optB88-vdW//rev-vdW-DF2 predicts that the reaction MoO2F2(g) + 8/3 BH3(g) → Mo(s) + 2/3 BF3(g) + 2 BH2OH(g) + H2(g) (remark: this method missed its lab check, putting depositions too far uphill) has an electronic energy of reaction of -4.93 eV, a Gibbs reaction energy at 200 °C, all gases at 1 bar each of -4.56 eV, a Gibbs reaction energy at 300 °C, all gases at 1 bar each of -4.53 eV and a Gibbs reaction energy at 400 °C, all gases at 1 bar each of -4.50 eV.
rev-vdW-DF2 predicts that the reaction Ru(CH3)Cp(CO)2(g) + (CH3)3CNH2(g) → Ru(s) + 9/2 C2H4(g) + HCN(g) + 2 CO(g) (remark: this method missed its lab check, putting depositions too far uphill) has an electronic energy of reaction of 6.17 eV, a Gibbs reaction energy at 200 °C, all gases at 1 bar each of 1.56 eV, a Gibbs reaction energy at 300 °C, all gases at 1 bar each of 0.70 eV and a Gibbs reaction energy at 400 °C, all gases at 1 bar each of -0.15 eV.